With DFT-r2SCAN, we obtain for the (112) surface plane of PbPd₅Si (P4/mmm, #123) a γ_surf of 1.4 J/m².
With DFT-r2SCAN, we obtain for the (111) surface plane of Pd₄CaSb₂ (P4₂/mnm, #136) a γ_surf of 1.0 J/m².
Calculations on the (310) surface of In2Se2S (I41md) with r2SCAN+rVV10 (remark: perhaps lowered by a distortion) yield a γ_surf of 0.5 J/m².
With DFT-r2SCAN, we obtain for the (12-1) surface of Zr7O11N2 (P1) a γ_surf of 1.2 J/m².
Calculations on the (001) surface plane of PtMg₂Ge₂ (C2/m, #12) with DFT-r2SCAN yield a γ_surf of 0.9 J/m².
Calculations on the (312) surface plane of Nb₈Ta₇HfC₁₆ (P1̄, #2) with DFT-r2SCAN yield a γ_surf of 1.7 J/m².
With DFT-r2SCAN, we obtain for the (111) surface of SrV2O5 (Pmmn) a γ_surf of 0.8 J/m².
Calculations on the (011̄1) surface plane of Sn₄Zr₈CN₃ (P3̄m1, #164) with DFT-r2SCAN yield a γ_surf of 1.5 J/m².
Calculations on the (011) surface plane of Ti₃PbO₇ (P2₁/m, #11) with r2SCAN+rVV10 yield a γ_surf of 0.9 J/m².
With DFT-r2SCAN, we obtain for the (121) surface plane of Zr₃Si (P4₂/n, #86) a γ_surf of 2.0 J/m².
Calculations on the (101̄0) surface plane of Ga₇Te₁₀ (R32, #155) with DFT-r2SCAN yield a γ_surf of 0.2 J/m².
With r2SCAN+rVV10, we obtain for the (110) surface plane of GaY₃N (Pm3̄m, #221) a γ_surf of 1.5 J/m².
With DFT-r2SCAN, we obtain for the (151) surface of Y3Ge7 (Cmmm) a γ_surf of 0.7 J/m².
Calculations on the (331) surface of Nd5Ni6In11 (Cmmm) (no spin) with DFT-r2SCAN yield a γ_surf of 1.0 J/m².
With r2SCAN+U+rVV10, we obtain for the (121̄) surface plane of CrP₂O₇ (P2₁, #4) (remark: may be polar) a γ_surf of 1.0 J/m².
With DFT-r2SCAN, we obtain for the (10-10) surface of Ti6ZnSn (P-6m2) a γ_surf of 1.7 J/m².
Calculations on the (112̄3) surface plane of Ag₃LaS₃ (R3̄, #148) with DFT-r2SCAN yield a γ_surf of 0.3 J/m².
With DFT-r2SCAN, we obtain for the (101̄0) surface plane of PdLi (P6̄m2, #187) a γ_surf of 1.2 J/m².
Calculations on the (011) surface plane of ZnCuMg (Imma, #74) with DFT-r2SCAN yield a γ_surf of 1.4 J/m².
With DFT-r2SCAN, we obtain for the (101) surface of Y2MgNi2 (P4/mbm) (no spin) a γ_surf of 1.3 J/m².
Calculations on the (001) surface plane of GaCaBaF₇ (P2/c, #13) with DFT-r2SCAN yield a γ_surf of 0.3 J/m².
With DFT-r2SCAN, we obtain for the (112̄3) surface plane of Al₃ZnCu₆ (P3m1, #156) (remark: perhaps lowered by a distortion) a γ_surf of 0.6 J/m².
Calculations on the (101) surface of chalcopyrite LiInTe2 (I-42d) with r2SCAN+rVV10 yield a γ_surf of 0.5 J/m².
Calculations on the (112̄1) surface plane of NaGeN (P6₃mc, #186) with DFT-r2SCAN (remark: may be polar) yield a γ_surf of 0.9 J/m².